a-SiO₂ with 4.1 OH/nm², etch step (*O)2Si(OH)2 + HF(g) + NH3(g) → (*O)SiF(OH)2 + *OH + NH3(g) (HF breaking the Si-O back bond, with NH3 as the proton's relay), one Si at the site coordinated before the step to O at 1.60, 1.63, 1.64 and 1.64 Å, 1.45 nm² simulation cell / r2SCAN+rVV10 (remark: this method missed its lab check on barriers; a better way to the gas may need less; a higher saddle may lie on the way; one patch of a glass that a learned potential made; one site of one small amorphous model; the saddle covers only a later part of the step; the surface is metastable, as it has a lower form) / overall activation barrier including product desorption (maximum energy increase from any state to a subsequent one): 1.26 eV